First-principles data

Within LAK, TiMoAgCu2 (I4mm) is found to have an enthalpy of formation of 0.25 eV atom⁻¹.
Within LDA, TaNbO5 (Pm) (remark: doubtful: it includes the strain energy of another functional's geometry) is found to have an enthalpy of formation of -3.06 eV atom⁻¹.
zinc difluoride (Fm-3m) was studied in r²SCAN, where its enthalpy of formation equals -2.44 eV atom⁻¹. When ZnF2 (P42/mnm) is measured, the formation enthalpy is -736.4 kJ/mol (298 K).
Within GGA-PBE, CrNbS4 (Cmmm) (remark: doubtful: it includes the strain energy of another functional's geometry) is found to have an enthalpy of formation of -0.65 eV atom⁻¹.
Within r2SCAN+D4, Zn7S4Se3 (R3m) (R3m order with 14% unlike pairs) (remark: doubtful: it includes the strain energy of another functional's geometry) is found to have an enthalpy of formation of -0.93 eV atom⁻¹.
Within PET-OMat-S (machine-learned potential), AuBe (R-3m) is found to have an enthalpy of formation of 0.06 eV atom⁻¹.
Within r²SCAN, Hg3Zn3STe5 (P3m1) is found to have an enthalpy of formation of -0.35 eV atom⁻¹.
Cu2GaAlO4 (P-3m1) was studied in MS2 (remark: doubtful: it includes the strain energy of another functional's geometry), where its enthalpy of formation equals -1.68 eV atom⁻¹.
Within SevenNet-0 (machine-learned potential), Ge2BiGa3S8 (C222) is found to have an enthalpy of formation of -0.26 eV atom⁻¹.
HfMoAs2O2 (C2/m) was studied in GGA-PBEsol, where its enthalpy of formation equals -1.42 eV atom⁻¹.
GaAlAsSb (Pmm2) was studied in rev-vdW-DF2, where its enthalpy of formation equals -0.24 eV atom⁻¹.
Within GGA-PBE, CdIn2SnO6 (P-6m2) is found to have an enthalpy of formation of -1.29 eV atom⁻¹.
Within PET-OMAD-S (machine-learned potential), Ta2Nb3N5 (Amm2) is found to have an enthalpy of formation of -1.36 eV atom⁻¹.
Hg3SeTe2 (P3m1) was studied in PET-OMAD-S (machine-learned potential), where its enthalpy of formation equals -0.14 eV atom⁻¹.
Within PW91, HfZrS2Se2 (C2) (remark: doubtful: it includes the strain energy of another functional's geometry) is found to have an enthalpy of formation of -1.17 eV atom⁻¹.
Cs2ClI (R-3m) was studied in GGA-PBEsol, where its enthalpy of formation equals -1.88 eV atom⁻¹.
Within r²SCAN, TlSe-type InGaSe2 (I4/mcm) is found to have an enthalpy of formation of -0.59 eV atom⁻¹.
HfZrGe2O8 (P-4m2) was studied in GGA-PBE, where its enthalpy of formation equals -2.32 eV atom⁻¹.
PbCu2O2 (I4_1/amd) was studied in revPBE (remark: doubtful: it includes the strain energy of another functional's geometry), where its enthalpy of formation equals -0.54 eV atom⁻¹.
Within r²SCAN, GeSi3O8 (Cmmm) (remark: doubtful: it includes the strain energy of another functional's geometry) is found to have an enthalpy of formation of -2.63 eV atom⁻¹.
HgSnS2 (P-6m2) was studied in r2SCAN+rVV10 (remark: doubtful: it includes the strain energy of another functional's geometry), where its enthalpy of formation equals -0.14 eV atom⁻¹.
Within GGA-PBE, In2Ga3AlSb6 (Cm) is found to have an enthalpy of formation of -0.13 eV atom⁻¹.
Within PBE+U, VMn3P4O16 (Pm) is found to have an enthalpy of formation of -2.50 eV atom⁻¹.
GaB2Sb3 (P3m1) was studied in GGA-PBE, where its enthalpy of formation equals 0.34 eV atom⁻¹.
Within AM05, V2W3C2N3 (Pm) is found to have an enthalpy of formation of -0.78 eV atom⁻¹.
Within RPBE, ordered Fe3Ge0.5Si0.5 (P4/mmm) (remark: doubtful: it includes the strain energy of another functional's geometry) is found to have an enthalpy of formation of -0.16 eV atom⁻¹.
Si8CGe7 (C2) was studied in GGA-PBEsol, where its enthalpy of formation equals 0.08 eV atom⁻¹.
Within r²SCAN, silver tungsten oxide (Fd-3m) (remark: doubtful: it includes the strain energy of another functional's geometry) is found to have an enthalpy of formation of -1.39 eV atom⁻¹. Experimentally, Ag2WO4 (phase not stated) has a formation enthalpy of -221.2 kcal/mol (298 K).
Within PET-OMAD-S (machine-learned potential), Hf6CN3 (Pm) is found to have an enthalpy of formation of -1.45 eV atom⁻¹.
YSc4InN6 (C2) was studied in GGA-PBEsol (remark: doubtful: it includes the strain energy of another functional's geometry), where its enthalpy of formation equals -1.63 eV atom⁻¹.
Within GGA-PBEsol, TlGaSeTe (P4mm) is found to have an enthalpy of formation of -0.11 eV atom⁻¹.
Within PET-OMat-S+D3(BJ) (machine-learned potential), 15R-zinc(II) sulfide is found to have an enthalpy of formation of -0.87 eV atom⁻¹. In experiments on ZnS (sphalerite, F-43m), the formation enthalpy is -205.98 kJ/mol (298.15 K).